DFT results

A 2D slab of MnSeTe (bilayer, parallel stacking, Se over Te) was studied in HSE06, where its magnetization M equals 1.05 Bohr magnetons per atom.
Within PBEsol, Fe2Co2Ni3Pd3 in Pc (2 + 2 superlattice) is found to have a magnetization M of 1.19 Bohr magnetons per atom.
KEuO2 in R-3m was studied in PBEsol+SOC, where its magnetization M equals 1.49 Bohr magnetons per atom.
orthorhombic Rh2Cu3Ni3 in Pmmn (superlattice with 2/2 periodicity) was studied in PBEsol (remark: doubtful), where its magnetization M equals 0.30 Bohr magnetons per atom.
tetragonal Fe4Pt6CoNi in P4/mmm (superlattice with 1/1 periodicity) was studied in AM05, where its magnetization M equals 1.36 Bohr magnetons per atom.
cubic Co2NiAl in Fm-3m was studied in r2SCAN, where its magnetization M equals 0.75 Bohr magnetons per atom.
Within r2SCAN+SOC, rhombohedral MnAsTe2 in R-3m (superlattice with 1/1 periodicity) is found to have a magnetization M of 1.14 Bohr magnetons per atom.
cubic ordered V3Al0.5Ga0.5 in Pm-3 (superlattice with 1/1 periodicity) was studied in r2SCAN (remark: doubtful), where its magnetization M equals 0.43 Bohr magnetons per atom.
Within r2SCAN, tetragonal Ta4MoWFe2 in P4/mmm (superlattice with 1/1 periodicity) is found to have a magnetization M of 0.24 Bohr magnetons per atom.
tetragonal HfFeIr2Co2Ga2 in P-4m2 was studied in PBEsol, where its magnetization M equals 0.49 Bohr magnetons per atom.
cubic NbFeCo4 in F-43m was studied in LDA, where its magnetization M equals 0.98 Bohr magnetons per atom.
tetragonal MnPd4Cu3 in P4/mmm was studied in LDA, where its magnetization M equals 0.54 Bohr magnetons per atom.
WPt2Co in Ama2 was studied in HISS, where its magnetization M equals 0.52 Bohr magnetons per atom.
Within SOGGA11, Zr4Co3Ga in P4/mmm is found to have a magnetization M of 0.20 Bohr magnetons per atom.
Within r2SCAN+D3(BJ), hexagonal manganese disulfide (MnS2) in P63/mmc (remark: doubtful: it relaxed to a cell whose proportions differ from the given one's by over 8%) is found to have a magnetization M of 1.00 Bohr magnetons per atom.
Within AM05, cubic MnNbCo4 in F-43m (superlattice with 1/1 periodicity) is found to have a magnetization M of 1.28 Bohr magnetons per atom.
Within HSE06, hexagonal Ba2Co3Rh3Pb4 in P6/mmm (superlattice with 1/1 periodicity) (remark: doubtful) is found to have a magnetization M of 0.52 Bohr magnetons per atom.
Within HSE06, cubic ordered Fe3Si0.5Ge0.5 in Pm-3 (superlattice with 1/1 periodicity) is found to have a magnetization M of 2.10 Bohr magnetons per atom.
Within r2SCAN, orthorhombic Fe4Co2SiGe in Pmn21 (superlattice with 2/2 periodicity) is found to have a magnetization M of 1.39 Bohr magnetons per atom.
Within r2SCAN, tetragonal MoWCoNi in P4/mmm (superlattice with 2/2 periodicity) is found to have a magnetization M of 0.28 Bohr magnetons per atom.
Within r2SCAN, rhombohedral SmScAs2 in R-3m is found to have a magnetization M of 1.31 Bohr magnetons per atom.
Within PBEsol, hexagonal NpAlGa in P6/mmm (superlattice with 1/1 periodicity) is found to have a magnetization M of 1.19 Bohr magnetons per atom.
Within r2SCAN, Lu2MnNi2 in Immm is found to have a magnetization M of 0.80 Bohr magnetons per atom.
tetragonal Fe2CuCo2NiCd2 in P-4m2 was studied in r2SCAN, where its magnetization M equals 1.22 Bohr magnetons per atom.